Simulation summary

Within r2SCAN, monoclinic Na6CdSn2 (C2/m) is found to have a shortest Na–neighbor distance in the first coordination shell of 3.162 Å and a first-shell Na bond distance (max.) of 4.077 Å.